Relaxed structures from a DFT study of interstitial V at the 90° Shockley partial in Si (Fd-3m)

They can include metastable forms and reference structures, such as a clean host or a free molecule. Learned potentials proposed many of the starting structures, and made any amorphous part.

The defect in the dipole's cell (Si576V, charge -1, net moment 2 μB), relaxed in r2SCAN:
577
Lattice="18.8433 -18.9121 -0.0004 21.0148 18.9121 -0.0003 0 0 15.3992" pbc="T T T"
Si 16.457 -12.993 0.032
Si 23.083 -12.994 0.043
Si 18.67 -12.205 0.032
Si 25.254 -12.159 0.041
Si 11.924 -9.861 0.022
Si 25.22 -9.827 -0.001
Si 7.475 -6.663 0.042
Si 9.704 -5.793 0.04
Si 31.749 -2.847 0.04
Si 30.71 3.359 0.034
Si 30.708 5.777 0.026
Si 32.942 6.65 0.03
Si 26.25 9.06 0.007
Si 28.494 9.849 0.024
Si 15.16 12.19 0.005
Si 21.755 12.21 0.025
Si 17.339 13.009 0.018
Si 23.971 12.997 0.038
Si 17.235 15.361 0.047
Si 21.012 -16.154 0.085
Si 16.558 -15.352 0.064
Si 9.695 -3.376 0.062
Si 5.073 -2.751 0.095
Si 37.966 -0.391 0.136
Si 35.363 2.752 0.066
Si 8.649 2.899 0.128
Si 4.343 3.567 0.094
Si 23.877 15.356 0.072
Si 19.418 16.162 0.063
Si 31.156 -0.571 0.163
Si 4.751 -0.394 0.244
Si 2.499 0.402 0.165
Si 35.712 0.398 0.164
Si 9.096 0.62 0.526
Si 11.36 0.631 1.427
Si 28.97 -0.563 1.619
Si 15.729 -0.396 1.71
Si 13.142 -3.477 1.827
Si 28.624 -2.873 1.817
Si 15.44 -2.743 1.831
Si 22.346 -0.385 1.828
Si 17.985 0.395 1.789
Si 24.582 0.411 1.821
Si 18.275 2.744 1.833
Si 11.775 2.913 1.788
Si 13.989 3.598 1.811
Si 14.052 5.937 1.85
Si 15.288 -9.848 1.922
Si 21.942 -9.847 1.923
Si 28.518 -9.795 1.877
Si 17.519 -9.061 1.917
Si 10.811 -9.033 1.949
Si 24.136 -9.039 1.919
Si 30.734 -6.791 1.879
Si 17.549 -6.697 1.882
Si 24.152 -6.696 1.888
Si 32.903 -5.951 1.929
Si 13.079 -5.858 1.878
Si 19.78 -5.905 1.882
Si 26.355 -5.923 1.872
Si 26.419 -3.587 1.851
Si 19.882 -3.545 1.853
Si 22.113 -2.739 1.858
Si 24.946 2.753 1.867
Si 27.247 3.5 1.885
Si 20.511 3.551 1.856
Si 20.625 5.91 1.88
Si 27.324 5.873 1.91
Si 29.592 6.618 1.948
Si 16.257 6.707 1.866
Si 22.859 6.701 1.896
Si 9.686 6.801 1.867
Si 16.278 9.052 1.892
Si 22.896 9.063 1.92
Si 11.904 9.808 1.876
Si 25.128 9.849 1.935
Si 18.476 9.856 1.909
Si 18.441 12.21 1.937
Si 17.701 -16.145 1.993
Si 19.897 -15.351 2.001
Si 13.083 -13.035 1.958
Si 19.788 -12.995 1.962
Si 15.311 -12.22 1.951
Si 21.984 -12.2 1.962
Si 10.823 -6.627 1.954
Si 6.32 -5.891 1.972
Si 32.837 -3.611 1.962
Si 6.25 -3.518 2.007
Si 8.469 -2.652 2.023
Si 34.98 -2.748 1.976
Si 31.935 2.634 1.974
Si 5.443 2.767 2.028
Si 34.163 3.502 1.976
Si 7.569 3.662 2.04
Si 7.509 5.994 1.972
Si 29.607 9.024 1.95
Si 25.107 12.218 1.96
Si 20.64 13.002 1.951
Si 20.538 15.357 1.98
Si 22.737 16.149 2
Si 1.43 -0.401 2.078
Si 34.569 -0.405 2.068
Si 32.223 0.261 2.115
Si 39.042 0.409 2.051
Si 5.821 0.421 2.192
Si 8.095 -0.313 2.383
Si 12.368 -0.305 3.426
Si 27.952 0.306 3.575
Si 14.658 0.407 3.608
Si 29.634 -3.744 3.749
Si 12.021 -2.648 3.743
Si 19.057 -0.4 3.727
Si 25.683 -0.391 3.711
Si 14.991 2.751 3.731
Si 10.772 3.761 3.739
Si 18.635 -9.845 3.846
Si 25.223 -9.823 3.847
Si 14.163 -9.054 3.843
Si 20.849 -9.05 3.843
Si 27.418 -9.046 3.805
Si 14.191 -6.673 3.808
Si 20.876 -6.692 3.811
Si 27.417 -6.727 3.795
Si 29.634 -6.047 3.788
Si 16.444 -5.905 3.802
Si 23.088 -5.888 3.81
Si 16.54 -3.542 3.763
Si 23.189 -3.532 3.783
Si 18.798 -2.753 3.774
Si 25.409 -2.741 3.771
Si 21.305 0.409 3.76
Si 28.372 2.647 3.79
Si 21.595 2.76 3.782
Si 17.213 3.542 3.759
Si 23.857 3.548 3.798
Si 17.32 5.899 3.79
Si 23.964 5.911 3.821
Si 10.779 6.066 3.78
Si 12.998 6.742 3.78
Si 19.535 6.7 3.807
Si 26.218 6.683 3.837
Si 13.001 9.061 3.8
Si 19.569 9.058 3.832
Si 15.197 9.841 3.818
Si 21.785 9.85 3.847
Si 15.165 12.175 3.841
Si 21.016 -16.152 3.932
Si 16.556 -15.353 3.908
Si 16.456 -12.993 3.879
Si 23.086 -12.991 3.892
Si 18.671 -12.204 3.88
Si 25.256 -12.156 3.89
Si 11.925 -9.859 3.871
Si 7.474 -6.661 3.893
Si 9.704 -5.792 3.891
Si 9.695 -3.376 3.913
Si 31.765 -2.877 3.914
Si 5.073 -2.752 3.943
Si 35.359 2.752 3.905
Si 30.72 3.36 3.881
Si 4.346 3.569 3.942
Si 30.713 5.779 3.879
Si 32.944 6.652 3.88
Si 26.251 9.06 3.859
Si 28.493 9.852 3.876
Si 21.755 12.21 3.873
Si 17.341 13.004 3.862
Si 23.971 12.995 3.889
Si 17.247 15.356 3.889
Si 23.877 15.355 3.92
Si 19.425 16.16 3.906
Si 37.953 -0.393 3.959
Si 2.51 0.404 4.004
Si 35.689 0.395 3.964
Si 8.648 2.898 3.978
Si 4.758 -0.394 4.089
Si 31.283 -0.595 4.2
Si 9.092 0.62 4.377
Si 11.355 0.631 5.278
Si 29.073 -0.597 5.375
Si 15.731 -0.396 5.56
Si 17.989 0.397 5.64
Si 11.773 2.913 5.639
Si 28.518 -9.792 5.726
Si 30.733 -6.776 5.72
Si 17.554 -6.693 5.732
Si 24.163 -6.688 5.737
Si 13.08 -5.857 5.728
Si 19.786 -5.9 5.732
Si 26.368 -5.914 5.718
Si 26.44 -3.574 5.696
Si 13.142 -3.476 5.677
Si 19.891 -3.541 5.701
Si 28.66 -2.886 5.666
Si 15.44 -2.742 5.681
Si 22.125 -2.735 5.705
Si 22.4 -0.385 5.678
Si 24.664 0.4 5.67
Si 18.276 2.746 5.684
Si 24.968 2.748 5.717
Si 27.271 3.482 5.723
Si 13.986 3.6 5.663
Si 20.513 3.55 5.707
Si 14.05 5.939 5.702
Si 20.626 5.91 5.731
Si 16.255 6.709 5.716
Si 22.86 6.7 5.747
Si 9.686 6.804 5.717
Si 16.278 9.053 5.743
Si 11.901 9.819 5.722
Si 17.705 -16.142 5.836
Si 19.9 -15.348 5.847
Si 13.096 -13.02 5.807
Si 19.791 -12.992 5.81
Si 15.321 -12.21 5.799
Si 21.987 -12.196 5.81
Si 15.293 -9.84 5.771
Si 21.947 -9.842 5.772
Si 17.524 -9.055 5.766
Si 10.812 -9.031 5.798
Si 24.142 -9.032 5.768
Si 10.824 -6.626 5.804
Si 32.922 -5.99 5.774
Si 6.319 -5.891 5.824
Si 32.878 -3.666 5.804
Si 35.004 -2.763 5.822
Si 31.969 2.653 5.824
Si 34.188 3.521 5.824
Si 27.334 5.86 5.754
Si 7.509 5.995 5.821
Si 29.597 6.621 5.797
Si 29.608 9.026 5.8
Si 22.896 9.063 5.771
Si 25.129 9.844 5.788
Si 18.476 9.855 5.758
Si 18.442 12.209 5.783
Si 25.106 12.215 5.812
Si 20.641 13.002 5.799
Si 20.543 15.357 5.827
Si 22.74 16.151 5.847
Si 6.247 -3.518 5.858
Si 8.466 -2.652 5.873
Si 1.439 -0.399 5.91
Si 34.673 -0.408 5.919
Si 39.056 0.412 5.868
Si 5.443 2.768 5.878
Si 7.569 3.663 5.89
Si 32.404 0.31 6.018
Si 5.816 0.421 6.043
Si 8.092 -0.313 6.234
Si 12.365 -0.305 7.274
Si 28.12 0.305 7.426
Si 14.654 0.406 7.455
Si 27.425 -6.714 7.646
Si 29.641 -6.021 7.636
Si 29.679 -3.712 7.611
Si 16.545 -3.539 7.612
Si 23.201 -3.526 7.628
Si 18.806 -2.75 7.621
Si 25.424 -2.735 7.616
Si 12.019 -2.648 7.593
Si 19.073 -0.399 7.571
Si 25.795 -0.396 7.562
Si 21.33 0.406 7.6
Si 28.413 2.66 7.637
Si 14.99 2.75 7.579
Si 21.604 2.758 7.629
Si 17.211 3.544 7.607
Si 23.868 3.544 7.643
Si 10.772 3.762 7.589
Si 17.318 5.901 7.64
Si 10.778 6.068 7.63
Si 12.995 6.75 7.63
Si 12.999 9.072 7.648
Si 16.466 -12.985 7.728
Si 23.086 -12.989 7.742
Si 18.678 -12.198 7.729
Si 25.258 -12.153 7.74
Si 11.931 -9.852 7.721
Si 18.64 -9.839 7.695
Si 25.226 -9.818 7.697
Si 14.168 -9.049 7.692
Si 20.854 -9.046 7.693
Si 27.422 -9.036 7.654
Si 7.473 -6.663 7.744
Si 14.194 -6.669 7.657
Si 20.883 -6.687 7.66
Si 16.448 -5.902 7.651
Si 23.097 -5.883 7.658
Si 9.703 -5.793 7.741
Si 31.837 -2.912 7.743
Si 30.747 3.379 7.729
Si 30.726 5.791 7.726
Si 23.969 5.907 7.669
Si 19.534 6.702 7.656
Si 26.228 6.663 7.687
Si 32.956 6.662 7.73
Si 26.255 9.047 7.709
Si 19.568 9.06 7.682
Si 15.2 9.837 7.673
Si 28.494 9.849 7.727
Si 21.784 9.852 7.697
Si 15.173 12.168 7.7
Si 21.753 12.212 7.723
Si 17.349 12.999 7.713
Si 23.969 12.999 7.738
Si 17.258 15.349 7.744
Si 21.013 -16.151 7.782
Si 16.571 -15.343 7.757
Si 9.693 -3.376 7.763
Si 5.071 -2.75 7.793
Si 38.021 -0.388 7.796
Si 35.796 0.414 7.793
Si 35.38 2.762 7.753
Si 8.647 2.899 7.828
Si 4.345 3.57 7.792
Si 23.875 15.358 7.771
Si 19.435 16.159 7.756
Si 4.749 -0.393 7.939
Si 2.497 0.404 7.853
Si 31.475 -0.618 7.988
Si 9.091 0.621 8.228
Si 11.355 0.631 9.129
Si 29.36 -0.614 9.165
Si 15.73 -0.396 9.403
Si 26.415 -3.585 9.549
Si 13.142 -3.476 9.526
Si 19.898 -3.54 9.549
Si 28.615 -2.882 9.492
Si 15.44 -2.743 9.528
Si 22.429 -0.389 9.515
Si 17.986 0.397 9.477
Si 24.705 0.399 9.506
Si 18.276 2.746 9.529
Si 11.773 2.913 9.488
Si 13.986 3.601 9.511
Si 14.05 5.94 9.549
Si 15.331 -12.202 9.65
Si 15.299 -9.834 9.621
Si 21.945 -9.845 9.623
Si 28.519 -9.788 9.575
Si 17.528 -9.051 9.616
Si 10.813 -9.033 9.649
Si 24.138 -9.038 9.618
Si 30.742 -6.764 9.563
Si 17.558 -6.689 9.581
Si 24.156 -6.696 9.589
Si 32.933 -5.984 9.635
Si 13.08 -5.858 9.577
Si 19.789 -5.898 9.58
Si 26.356 -5.919 9.568
Si 22.135 -2.736 9.553
Si 24.975 2.745 9.566
Si 27.282 3.451 9.58
Si 20.513 3.551 9.55
Si 27.344 5.84 9.609
Si 20.625 5.911 9.578
Si 29.602 6.614 9.649
Si 16.256 6.709 9.569
Si 22.86 6.701 9.592
Si 9.686 6.807 9.567
Si 16.279 9.053 9.599
Si 22.895 9.064 9.619
Si 11.901 9.826 9.574
Si 25.128 9.846 9.632
Si 18.477 9.856 9.611
Si 18.442 12.21 9.639
Si 17.705 -16.14 9.691
Si 19.9 -15.348 9.699
Si 13.109 -13.008 9.657
Si 19.791 -12.993 9.661
Si 21.986 -12.198 9.661
Si 10.824 -6.627 9.654
Si 6.318 -5.89 9.673
Si 32.882 -3.66 9.671
Si 6.246 -3.517 9.708
Si 35.016 -2.76 9.674
Si 8.466 -2.651 9.723
Si 34.803 -0.394 9.733
Si 39.055 0.414 9.741
Si 31.998 2.667 9.661
Si 5.441 2.769 9.728
Si 34.206 3.537 9.675
Si 7.568 3.664 9.739
Si 7.509 5.997 9.671
Si 29.61 9.022 9.651
Si 25.105 12.217 9.659
Si 20.641 13.004 9.652
Si 20.542 15.36 9.684
Si 22.739 16.152 9.701
Si 1.437 -0.397 9.772
Si 32.597 0.355 9.769
Si 5.81 0.421 9.893
Si 8.088 -0.312 10.084
Si 12.367 -0.305 11.123
Si 14.658 0.406 11.302
Si 12.021 -2.648 11.442
V 29.52 -1.41 11.439
Si 19.064 -0.4 11.405
Si 21.316 0.407 11.424
Si 14.991 2.751 11.427
Si 10.772 3.762 11.438
Si 18.638 -9.84 11.546
Si 25.224 -9.82 11.548
Si 14.167 -9.052 11.542
Si 20.851 -9.048 11.543
Si 27.422 -9.041 11.505
Si 14.193 -6.671 11.506
Si 20.879 -6.69 11.51
Si 27.407 -6.718 11.499
Si 29.643 -6.081 11.508
Si 16.446 -5.904 11.5
Si 23.091 -5.886 11.51
Si 29.648 -3.785 11.475
Si 16.544 -3.541 11.459
Si 23.197 -3.53 11.484
Si 18.803 -2.752 11.466
Si 25.416 -2.735 11.479
Si 25.703 -0.38 11.478
Si 28.395 2.653 11.533
Si 21.599 2.758 11.472
Si 17.213 3.542 11.456
Si 23.861 3.547 11.485
Si 17.32 5.899 11.49
Si 23.967 5.91 11.513
Si 10.778 6.068 11.479
Si 12.996 6.747 11.478
Si 19.535 6.701 11.505
Si 26.224 6.673 11.526
Si 13.001 9.069 11.497
Si 19.569 9.06 11.533
Si 15.199 9.841 11.529
Si 21.784 9.852 11.546
Si 21.013 -16.151 11.634
Si 16.567 -15.345 11.611
Si 16.464 -12.986 11.581
Si 23.086 -12.99 11.592
Si 18.677 -12.2 11.581
Si 25.257 -12.154 11.59
Si 11.929 -9.858 11.571
Si 7.474 -6.662 11.592
Si 9.703 -5.793 11.59
Si 9.694 -3.376 11.612
Si 5.071 -2.75 11.645
Si 31.818 -2.815 11.566
Si 27.968 0.325 11.554
Si 35.375 2.764 11.612
Si 30.749 3.348 11.584
Si 4.344 3.569 11.643
Si 30.726 5.771 11.575
Si 32.954 6.655 11.581
Si 26.253 9.053 11.552
Si 28.494 9.85 11.574
Si 15.17 12.174 11.564
Si 21.753 12.212 11.575
Si 17.346 13.005 11.568
Si 23.969 12.998 11.588
Si 17.253 15.357 11.603
Si 23.874 15.358 11.623
Si 19.432 16.163 11.614
Si 31.627 -0.444 11.721
Si 38.004 -0.385 11.673
Si 2.495 0.404 11.714
Si 35.77 0.416 11.69
Si 8.647 2.899 11.677
Si 4.748 -0.393 11.793
Si 9.091 0.62 12.076
Si 11.357 0.631 12.977
Si 15.733 -0.396 13.251
Si 17.992 0.395 13.324
Si 11.774 2.913 13.337
Si 28.518 -9.791 13.428
Si 30.743 -6.784 13.447
Si 17.551 -6.694 13.431
Si 24.149 -6.702 13.438
Si 13.08 -5.858 13.427
Si 19.781 -5.904 13.43
Si 26.349 -5.93 13.429
Si 26.405 -3.598 13.408
Si 13.143 -3.477 13.375
Si 19.884 -3.545 13.398
Si 28.595 -2.867 13.445
Si 15.442 -2.743 13.378
Si 22.115 -2.74 13.402
Si 22.339 -0.387 13.369
Si 24.57 0.416 13.359
Si 18.277 2.744 13.378
Si 24.948 2.755 13.415
Si 20.513 3.549 13.398
Si 27.249 3.503 13.432
Si 13.988 3.599 13.36
Si 14.051 5.939 13.398
Si 20.627 5.909 13.427
Si 16.257 6.708 13.419
Si 22.86 6.7 13.441
Si 9.686 6.804 13.416
Si 11.904 9.811 13.424
Si 17.701 -16.143 13.546
Si 13.099 -13.019 13.51
Si 19.788 -12.996 13.512
Si 15.323 -12.209 13.501
Si 21.983 -12.201 13.511
Si 15.293 -9.84 13.472
Si 21.941 -9.849 13.473
Si 17.523 -9.056 13.466
Si 10.812 -9.033 13.498
Si 24.134 -9.042 13.469
Si 10.824 -6.628 13.503
Si 6.319 -5.891 13.522
Si 32.913 -5.948 13.48
Si 32.831 -3.61 13.511
Si 34.984 -2.751 13.522
Si 31.977 2.658 13.537
Si 34.191 3.525 13.531
Si 27.327 5.874 13.457
Si 7.508 5.995 13.521
Si 29.596 6.615 13.491
Si 29.609 9.022 13.497
Si 16.279 9.052 13.451
Si 22.896 9.063 13.468
Si 25.129 9.845 13.48
Si 18.476 9.857 13.461
Si 18.44 12.211 13.491
Si 25.106 12.216 13.508
Si 20.64 13.004 13.504
Si 20.54 15.36 13.537
Si 19.896 -15.351 13.552
Si 6.248 -3.518 13.558
Si 8.467 -2.651 13.573
Si 1.429 -0.398 13.632
Si 34.706 -0.392 13.62
Si 39.042 0.411 13.611
Si 5.442 2.768 13.579
Si 7.569 3.663 13.59
Si 22.738 16.152 13.554
Si 29.203 -0.581 13.662
Si 32.456 0.329 13.742
Si 5.814 0.421 13.744
Si 8.091 -0.312 13.934
Si 12.371 -0.305 14.972
Si 14.662 0.406 15.152
Si 27.811 0.361 15.25
Si 29.642 -3.765 15.325
Si 16.54 -3.542 15.311
Si 23.172 -3.538 15.334
Si 18.799 -2.754 15.32
Si 25.387 -2.753 15.327
Si 12.022 -2.648 15.291
Si 19.046 -0.4 15.269
Si 25.594 -0.398 15.279
Si 21.286 0.411 15.297
Si 14.993 2.75 15.277
Si 21.59 2.76 15.327
Si 17.215 3.539 15.306
Si 23.852 3.553 15.341
Si 10.773 3.762 15.288
Si 17.322 5.896 15.339
Si 10.779 6.067 15.329
Si 12.998 6.743 15.329
Si 13.002 9.063 15.35
Si 18.633 -9.846 15.396
Si 14.163 -9.055 15.393
Si 20.846 -9.053 15.393
Si 27.415 -9.051 15.357
Si 14.191 -6.674 15.357
Si 20.871 -6.696 15.361
Si 27.411 -6.734 15.351
Si 29.629 -6.062 15.357
Si 16.443 -5.906 15.351
Si 23.082 -5.893 15.359
Si 28.349 2.678 15.356
Si 23.962 5.914 15.367
Si 19.536 6.699 15.355
Si 26.217 6.683 15.384
Si 19.57 9.058 15.382
Si 21.785 9.85 15.396
Si 15.194 9.852 15.374
